First-principles data

When a (110)-oriented surface of intermetallic SrNiAl₂ (space group Cmcm) (slab thickness = 7.7 Å) is calculated with PET-OMat-S (machine-learned potential), the surface energy is 0.89 J/m². When the (100) surface of Cd5STe4 (space group I-4m2) (4.5 Å film) is calculated with HSE12s (remark: doubtful: it includes the strain energy of another functional's geometry), the surface energy is 0.21 J/m². We ran HSE06 on a (11-20)-oriented surface of intermetallic BaPdInGa (space group R3m) (slab thickness = 6.7 Å) (remark: doubtful: it includes the strain energy of another functional's geometry) and found that its surface energy is 0.63 J/m². When a (010)-oriented surface of intermetallic Ta₃Mo (space group Immm) (slab thickness = 9.2 Å) is calculated with EAM (force field), the surface energy is 2.09 J/m².